ordered In0.4Al0.6As in C2, No. 5, neutral In-on-As antisite (In(As)) (site 3 of 3), periodic cell with 40 atoms
functional: PBEsol+D3(BJ)
remark: doubtful
net spin moment of the cell: 0.377 μB
largest spin moment on one atom: 0.032 μB